Simulation summary

Compound; Symmetry; System; Theory; Atomic volume [Å³/atom]
Hf2TiNbN4; Pmn2_1; under biaxial strain of -1% in the (001) plane; PET-OMAD-S (machine-learned potential); 10.5